First-principles data

Formula; Space group; System; Theory; Result
La5Si2O12; C2/m; -; HSE06; cell volume per atom 14.3 Å³/atom
Hf2SnS3Se3; R3; -; DD-PBE0+SOC; theoretical minimum direct energy gap 1.351 eV
HfNb3S6; R-3; -; MACE-MPA-0 (machine-learned potential); "elastic stiffness c44 36.15 GPa; ν_VRH 0.247; speed of sound (longitudinal, polycrystalline) 4.174 km s⁻¹; S-wave velocity of the polycrystalline material 2.419 km s⁻¹; elastic-constant Debye temperature TD 287.4 K"
Mg4HgZnO6; C2/m; -; optB86b-vdW; theoretical minimum direct energy gap 1.540 eV
ScYTl2Te3S; Pm; -; r²SCAN; theoretical minimum direct energy gap 0.958 eV
In4BiSb3S12; Pm; -; GGA-PBEsol; "⟨ε∞⟩ 10.40; long-wavelength refractive index n∞ averaged over polarisation directions 3.226"
RhNbO4; Cmmm; -; LDA; cell volume per atom 10.9 Å³/atom
LiScPtSi; F-43m; +2% isotropic strain within the (001) plane; WC; "strain energy 5.904 meV per atom; average in-plane stress (tensile positive) 3.272 GPa"